{"formula": "SrMg₃Pt", "sg": "P2₁/m", "xc": "r2SCAN meta-GGA", "elastic tensor component C44 [GPa]": 6.6, "elastic tensor component C55 [GPa]": 20.6, "elastic tensor component C66 [GPa]": 15.5, "elastic tensor component C15 [GPa]": 0.5, "elastic tensor component C25 [GPa]": 2.2, "elastic tensor component C35 [GPa]": -2.1}
{"formula": "Eu2SiO4", "sg": "Pnma", "xc": "r2SCAN meta-GGA", "valence-band separation Ev1 − Ev2 within the VBM spin channel [eV]": 0.00}
{"formula": "Ba₃IrC₄", "sg": "C2/m", "xc": "r2SCAN meta-GGA", "elastic tensor component C11 [GPa]": 118, "elastic tensor component C12 [GPa]": 14.4, "elastic tensor component C13 [GPa]": 43.2, "elastic tensor component C22 [GPa]": 79.7, "elastic tensor component C23 [GPa]": 29.5, "elastic tensor component C33 [GPa]": 69.8}
{"formula": "Ca₄SiBi", "sg": "C2/c", "xc": "r2SCAN meta-GGA", "plasma energy ħω_p [eV]": 2.02, "square root of the mean-square Fermi velocity [×10⁵ m/s]": 4.68, "ρ0λ product [×10⁻¹⁶ Ω m²]": 64.6, "smallest intraband plasma frequency [eV]": 0.50, "Drude plasma energy (maximum over directions) [eV]": 3.39, "ρ0λ along the best axis [×10⁻¹⁶ Ω m²]": 24.4}